Calculated properties

When an extra Ru atom in amorphous GeO2 (charge -1, mean over cells' lowest sites) is calculated with r2SCAN (remark: this method missed its lab check; a learned potential made the glass), the shortest interatomic distance from Ru is 1.96 Å.
When an O atom (neighbours Zn at 1.97 Å (which has 4 O), In at 2.14 Å (3 O), In at 2.19 Å (6 O), In at 2.25 Å (5 O); 2.92 Å from the defect) at an O vacancy holding one H (charge 0; as H on metal; the missing O was bonded to 2 In and 2 Zn; nearest metals Zn at 1.8 Å, Zn at 2.0 Å, Ga at 3.3 Å, In at 3.3 Å and In at 3.4 Å) in underdense amorphous InGaZnO4 of density 5.24 g/cm³ is calculated with LAK on r2SCAN geometries (remark: a learned potential made the glass; it may ionize in a larger cell; this form is never the stable one in HSE06), the atomic s spin population ρ_s in the PAW sphere is 0.011 electrons and the atomic p spin population (PAW sphere) is 0.091 electrons.
When the recoil ejection of MoCl from the surface of clean Mo(100) + 5.1 Cl/nm² (kick along the outward normal to the group MoCl as a whole with ligands that it shared with its neighbours, which has 9 Mo-Mo and 1 Cl-Mo bonds to the surface and whose Mo lies 2.12 Å below the highest atom, 0.79 nm² cell at 0 K) is calculated with RPBE on r2SCAN geometries (remark: the same calculation in r2SCAN missed its lab check on differences between elements' cohesive energies), the unrelaxed removal energy of neutral MoCl (all atoms fixed) is 6.84 eV.
We ran HSE06 on r2SCAN geometries on an O atom (bonded to 2 In and 1 Ga; 2.60 Å from the defect) at interstitial H (charge -1; as H on metal; nearest metals In at 1.8 Å, In at 2.1 Å, In at 3.1 Å, Ga at 3.3 Å and Ga at 3.3 Å) in In-Ga-O in the amorphous phase (In:Ga at. ratio 1:1) (remark: such values missed their lab check; a learned potential made the glass; usually not the lowest form at this charge; includes a lasting rearrangement of the glass) and found that its C_Q(¹⁷O) is 5.25 MHz.
When an O atom (bonded to 2 Ga and 1 Zn at 1.82 to 2.20 Å) in amorphous Ga-Zn oxide (Ga:Zn = 2:1) (defect-free, quenched sample 3) is calculated with HSE06 on r2SCAN geometries (remark: such values missed their lab check; a learned potential made the glass), the C_Q(¹⁷O) is 4.59 MHz.
When an O atom (bonded to 2 In and 1 Ga; 2.74 Å from the defect) at an O vacancy with one H 4.4 Å away (charge +1; as H on metal; the missing O was bonded to 1 In and 2 Ga; the metals nearest to the vacant site are Ga at 2.1 Å, Ga at 2.5 Å, In at 2.7 Å, In at 3.1 Å and Ga at 3.2 Å) in amorphous In-Ga oxide (In:Ga = 2:1) is calculated with HSE06 on r2SCAN geometries (remark: such values missed their lab check; a learned potential made the glass), the C_Q(¹⁷O) is 5.98 MHz.
We ran HSE06 on Sn on As's site in Al2SbAs (P-4m2) (an ordered alloy) and found that its closest tin–aluminum distance, charge state 0 is 2.61 Å, its distance of the Sn atom from the lattice site, charge 0 is 0.10 Å, its closest tin–aluminum distance, charge state -1 is 2.59 Å and its distance of the Sn atom from the lattice site, charge -1 is 0.00 Å.
When the reaction Al(N(CH3)2)(Me-amd)* → Al(Me-amd)* + N(CH3)2* on Al-terminated Ni2Al3(10-11) (Me-amd: N,N'-dimethylacetamidinate) is calculated with harmonic transition-state theory on optB88-vdW//rev-vdW-DF2 (remark: the same calculation in rev-vdW-DF2 missed its lab check on barriers), the base-10 logarithm of the forward reaction rate constant in s⁻¹ at 200 °C is 5.1, the base-10 logarithm of the forward reaction rate constant in s⁻¹ at 300 °C is 6.3, the base-10 logarithm of the forward reaction rate constant in s⁻¹ at 400 °C is 7.2 and the log10 of the reverse reaction rate per site in s⁻¹ at unit coverages and 300 °C is 5.9.
When the band of the C-C stretch of CH3 bonded to C (mixed with the C-C stretch of CH2 bonded to C and Si; one mode per cell) at the reacting site after the step O-H* + Si(nPr)(OMe)3 → O-Si(nPr)(OMe)2* + MeOH on amorphous SiO2 with 4.1 OH per nm² (1.5 nm² cell) is calculated with rev-vdW-DF2 (remark: one small patch, and a learned potential made the glass; the product may have lower forms), the average bond length for the stretching mode is 1.528 Å.
We ran transition-state theory with Eckart tunneling on ωB97M-V//ωB97X-D3(BJ) on the gas-phase ligand exchange Cu(hfac)(cod) + BH3 → CuH(cod) + BH2OC(CF3)(CHC(CF3)(O)) (cod: 1,5-cyclooctadiene, hfac: hexafluoroacetylacetonate) (remark: not checked against measurements) and found that its log10(k_∞/k_coll) at 100 °C is -14.7, its log10(k_∞/k_coll) at 200 °C is -12.5, its log10(k_∞/k_coll) at 300 °C is -11.1 and its log10(k_∞/k_coll) at 400 °C is -10.1.
We ran r2SCAN+rVV10 on Sc/P co-substituted anatase TiO2 with 1 Sc and 1 P on the Ti sublattice per 16 f.u. (lowest-energy configuration found, zero stress, space group P1, axes of the ideal anatase cell with a ≤ b) (remark: this method missed its lab check; the cell is polar, so this may be a frozen ferroelectric's response) and found that its soft-mode frequency along the a axis is 62 cm^-1, its soft-mode frequency (E ∥ b) is 75 cm^-1, its soft-mode frequency along the c axis is 310 cm^-1, its soft-mode dielectric strength normalised to the sum over all polar phonons (E ∥ a) is 0.32, its proportion of the ionic dielectric response along b arising from the soft phonon is 0.12 and its fraction of the c-axis ionic permittivity due to the soft mode is 0.22.
When adsorption structure of CF on bare, non-hydroxylated m-ZrO2(-111) (coverage 0.75 per nm², reacted: split into C (on O and Zr) and F (on Zr), 1 C-F bond opened) is calculated with r2SCAN+rVV10 (remark: not checked against measurements; other products may be lower), the ΔE_ads, reactive, from the gas phase (exothermic < 0) is -4.04 eV.